First-principles data

crystal; symmetry; case; method; surface energy σ [J m-2]
Sc3CrC3; #63; (001) slab, spin-paired calculation; PBEsol; 1.50